crystal & space group & case & functional & remark & result \\
\hline
amorphous HfO$_{2}$ (6.7 F nm⁻²) & - & reaction Hf* + F* + C2H6(g) → Hf(C2H5)* + HF(g) at a top Hf atom (originally bonded to 5 F and 1 O), 1.19 nm² cell & r2SCAN+rVV10 & not checked against measurements; one patch of a glass that a learned potential made; the surface is metastable, as it has a lower form & reaction energy ΔE for taking up the ligand 2.36 eV \\
L12 NaPb$_{3}$ & - & r2SCAN structure & r2SCAN+SOC & - & average carrier speed at the Fermi level 8.38 ×10⁵ m/s \\
Rh(111) with adsorbed CHCHCHCO & - & - & RPBE//rev-vdW-DF2 & the same calculation in rev-vdW-DF2 missed its lab check & formation energy (gas-phase references: CH$_{4}$, H$_{2}$O, H$_{2}$) 5.82 eV \\
Ru(0001), with a quarter layer of O in hcp hollows (2×2) & - & C atom (bonded to 3 H and C; one of 4 alike) of intact adsorbed SiH3(NiPr2), coverage 0.99 per nm² & r2SCAN+rVV10 & at best metastable, as a reacted form is lower & interatomic distance between bonded C and H atoms 1.09 Å; bonded C–C distance 1.53 Å; perpendicular height above the outermost heavy atom of the adsorbate-free substrate 2.7 Å \\
InGaZnO$_{4}$ in the amorphous state & - & Zn atom (bonded to 3 O and 1 H; to 4 O without the defect; 1.79 Å from the defect) at interstitial H (charge -1; as H on metal; nearest metals Ga at 1.7 Å, Zn at 1.8 Å, Ga at 2.9 Å, Zn at 2.9 Å and Ga at 3.2 Å) & DFT-r2SCAN & not checked against measurements; a learned potential made the glass; usually not the lowest form at this charge; without the cell's charged background, about 0.2 eV higher per unit of positive charge; with the core hole its sign may differ & Zn 1s BE shift (initial state only) vs. mean Zn BE of the defect-free film 0.25 eV; initial-state Zn 1s core-level binding energy shift relative to the same atom in the defect-free structure -0.02 eV \\
hydroxylated bixbyite In$_{2}$O$_{3}$(111) surface with a bridging OH density of 3.4 nm⁻² & - & reaction OH* + aniline → NHPh* + H2O (surface group's replacement), 1.78 nm² cell & HSE06-D3(BJ)//r2SCAN+rVV10 & not checked against measurements & E$_{ads}$ of the unreacted molecule (negative = bound) -1.78 eV; reaction energy ΔE, separated reactants → separated products, at the most favorable site found -0.47 eV \\
theta-aluminum(III) oxide & - & N–vacancy defect pair (N$_\text{O}$–V$_\text{O}$), in its lowest form at each charge & DFT-HSE06 & not checked against measurements & shift of the defect formation energy on -1.5% hydrostatic volume change, q = +1, Fermi level pinned at the valence band maximum 58 meV; shift of the defect formation energy on +1.5% hydrostatic volume change, q = +1, Fermi level pinned at the valence band maximum -67 meV; change in defect formation energy at -2% biaxial strain in the (001) plane for charge state +1, with the Fermi level at the VBM -54 meV; change in defect formation energy at +2% biaxial strain in the (001) plane for charge state +1, with the Fermi level at the VBM -34 meV; strain-induced shift in formation energy for charge state q = +1 with E$_{F}$ at the valence band maximum, uniaxial stress along [100], ε = -1% -2 meV; strain-induced shift in formation energy for charge state q = +1 with E$_{F}$ at the valence band maximum, uniaxial stress along [100], ε = +1% -9 meV \\
isolated neutral Li–Ga diatomic system & - & lowest electronic state found, spin-unrestricted & scalar-relativistic r2SCAN & - & N$_{α}$ − N$_{β}$ at R = 0.7 Å 2; N$_{α}$ − N$_{β}$ at R = 0.8 Å 2; N$_{α}$ − N$_{β}$ at R = 0.9 Å 2; N$_{α}$ − N$_{β}$ at R = 1 Å 2; N$_{α}$ − N$_{β}$ at R = 1.1 Å 2; N$_{α}$ − N$_{β}$ at R = 1.2 Å 2 \\
gas-phase reaction Te(SiMe3)Cl → TeCl + SiMe3 & - & - & CCSD(T)//PBE0-D3(BJ) & spin-orbit coupling is treated only roughly & bond dissociation enthalpy, ΔH_298 278.8 kJ mol⁻¹ \\
bridged organosilica glass (SiCOH) with 25% CH$_{2}$ and 75% O bridges (simulated as Si$_{32}$C$_{16}$O$_{48}$H$_{32}$) & - & one Kr atom, at one cell's lowest site, centred 2.76 Å from the nearest atom of the undisturbed glass, closest contact Kr to H 2.89 Å & PBE0-D3(BJ) on r2SCAN+rVV10 geometries & not checked against measurements; the glass is a bond-switching model & solution energy E$_{sol}$ (gas-phase reference, negative = bound) -0.31 eV \\
wurtzite AlN co-doped with Zn (8.33% of cation sites) and Hf (8.33% of cation sites) & - & stress-free, one quasi-random Al40Zn4Hf4N48 cell & r2SCAN+rVV10 & - & average effective coordination number of Al 4.0; mean bond length at Al sites 1.894 Å; average effective coordination number of Zn 3.9; mean bond length at Zn sites 2.035 Å; average effective coordination number of Hf 4.0; mean bond length at Hf sites 2.037 Å \\
gallium mononitride & P6$_{3}$mc & wurtzite structure, in tension along [10-11], other stresses relaxed & DFT-r2SCAN & - & ΔV/V$_{0}$ at 15% tensile strain 7.4 %; ΔV/V$_{0}$ at 17.5% tensile strain 8.7 %; ΔV/V$_{0}$ at 18.8% tensile strain 9.5 % \\
gas-phase dissociation GeH2(NHMe2) → GeH(NHMe2) + H & - & - & PBE0-D3(BJ)//ωB97X-D3(BJ) & not checked against measurements & BDE(0 K) 2.91 eV \\
Co1 Si2 Y1 & Cmcm & r2SCAN structure, axes c < a < b & LAK + Boltzmann transport with a constant relaxation time & the same calculation in r2SCAN missed its lab check on Hall coefficients for a constant mean free path; so anisotropic that a polycrystal's value can lie far from the mean & ordinary low-field Hall coefficient R$_{H}$ for B ∥ a at 295 K (negative for electrons) 2.40 ×10⁻¹⁰ m³/C; low-field ordinary Hall constant at 295 K for a field applied along the b direction (positive if hole-like) 0.703 ×10⁻¹⁰ m³/C; ordinary Hall coefficient R$_{0}$ in the low-field limit (T = 295 K, H ∥ c, negative for electrons) 1.35 ×10⁻¹⁰ m³/C; ordinary Hall effect (OHE) coefficient averaged over orientations at 295 K (weak field, negative for electrons) 1.49 ×10⁻¹⁰ m³/C \\
dinickel silicide & Pnma & H in an interstitial position (H$_\text{i}$) & r2SCAN + defect scattering theory & not checked against measurements & Tr(Δρ$_{0}$)/(3c) (c → 0) 1.30 μΩ cm per at.%; residual resistivity increase per at.% of defects along [100], dilute limit 1.19 μΩ cm per at.%; Δρ$_{0}$,b/c in the dilute limit 1.11 μΩ cm per at.%; c-axis residual resistivity per atomic percent in the dilute limit 1.60 μΩ cm per at.% \\
In5 cluster on W(110) & - & lowest form found, unreacted with the surface & RPBE & the same calculation in r2SCAN+rVV10 missed its lab check & binding energy per atom relative to isolated adatoms (positive = bound) 0.15 eV; E_(N−1) + E$_{1}$ − E$_{N}$ (adsorbed clusters and isolated adatom) 0.20 eV; binding energy per atom relative to free atoms (positive = bound) 2.70 eV; E_3 + E_2 − E$_{N}$ (adsorbed clusters, N the total number of atoms) 0.32 eV \\